First-principles data

[ωB97X-D3(BJ)] gaseous MgPh2⁺, doublet, cation of: diphenylmagnesium: smallest magnesium–carbon internuclear separation (central atom to ligand) = 2.030 Å, maximum Mg–C distance (central atom to ligand) = 2.476 Å, C–Mg–C angle = 156 degrees